First-principles data

formula & symmetry & system & theory & remark & result \\
\hline
Sn$_3$SSe$_5$ & P3m1 & - & PBE+D3(BJ) & - & lattice parameter a 3.806 angstrom; c-axis lattice parameter 17.90 angstrom; ρ$_{calc}$ 5.791 g cm⁻³; average nearest-neighbor distance 2.697 angstrom; minimum first-shell distance around Se 2.714 angstrom; longest Se bond length in the first coordination shell 2.720 angstrom \\
SnMoS$_4$ & P-6m2 & +1.5% (0001) biaxial strain, out-of-plane dimension fixed & PET-MAD-S 1.6+D3(BJ) (machine-learned potential) & - & minimum optical phonon frequency ω$_{min}$ at the Γ point (imaginary modes negative) -41.75 1/cm \\
PbFI & - & 2D sheet, biaxial strain ε$_∥$ = -0.75% & vdW-DF-cx & without LO-TO splitting & highest-frequency Γ mode without LO–TO splitting 339 1/cm \\
Ag2ClBr & P4/mmm & - & PBE+D3(BJ) & doubtful: it includes the strain energy of another functional's geometry & ΔE vs. R-3m order 4.867 meV atom⁻¹ \\